Simulation summary

r2SCAN meta-GGA gives an O atom (bonded to 1 In and 3 Zn; 3.74 Å from the defect) at interstitial H (charge -1; as a hydroxyl; nearest metals In at 2.5 Å, Zn at 2.7 Å, In at 2.8 Å, In at 2.8 Å and In at 3.1 Å) in non-crystalline In–Ga–Zn oxide with [In]:[Ga]:[Zn] = 2:1:3 (remark: such values missed their lab check; a learned potential made the glass; it may ionize in a larger cell; metals trap two of the electrons, and in HSE06 such forms are almost never as stable as charge +1; includes a lasting rearrangement of the glass; the sign means little, as η is near 1) a C_Q (e²qQ/h) of ¹⁷O of 2.06 MHz and a η (EFG) of 0.95.